Ti₂Ru₃IrCo₂ in Pmm2 by GGA-PBEsol → formation energy -0.31 eV per atom
ordered InP₀.₂₅As₀.₂₅Sb₀.₅ in Ama2 by GGA-PBEsol → formation energy -0.10 eV per atom